{"compound": "CuTa2S4", "space_group": "P3m1", "method": "r²SCAN+rVV10", "hyperbolic window width [eV]": 0.28, "average interband ε₂ between 800 and 2500 nm": 2.2}